DFT results

Compound; Symmetry; Theory; Result
ZnGeF6; Fm-3m; DFT-r2SCAN; formation energy per atom -2.62 eV/atom
Li4CeY3S8; R-3m; DFT-r2SCAN; "electron occupation of the 5d subshell per cerium atom 1.8; electron occupation of the 4f subshell per cerium atom 1.2; normalized first moment of the occupied Ce 4f projected density of states about the VBM -0.34 eV; electron occupation of the 4d subshell per yttrium atom 1.8; electron occupation of the 3p subshell per sulfur atom 4.9; normalized first moment of the occupied S 3p projected density of states about the VBM -3.55 eV"
FrCrF4; P-62m; DFT-HSE06; size of the largest magnetic moment inside any chromium atomic sphere 2.38 μB
In8Bi3; C2/m; r²SCAN+rVV10; "average Bader charge of In 0.10 e; average Bader charge of Bi -0.26 e"